With GGA-PBE, we obtain for IrV2NbO8 (#12) a ΔH_f of -2.07 eV per atom. With PET-OMat-S (machine-learned potential), we obtain for YSc2Ga3N6 (#8) a ΔH_f of -0.92 eV per atom. Calculations on GeSi3O8 (#150) with r²SCAN yield a ΔH_f of -2.68 eV per atom. With PBE+U, we obtain for SrVSi3O9 (#188) a ΔH_f of -3.14 eV per atom. With GGA-PBEsol, we obtain for MgZrAs2 (#166) a ΔH_f of -0.81 eV per atom. Calculations on MgNi2O4 (#227) with GGA-PBEsol yield a ΔH_f of -1.39 eV per atom. Calculations on Mg3Zn5O8 (#156) (P3m1 order with 38% unlike pairs) with PBEsol+D3(BJ) (remark: doubtful: it includes the strain energy of another functional's geometry) yield a ΔH_f of -1.92 eV per atom. Calculations on Zr2CrN (#194) with r²SCAN (remark: doubtful: it includes the strain energy of another functional's geometry) yield a ΔH_f of -0.76 eV per atom.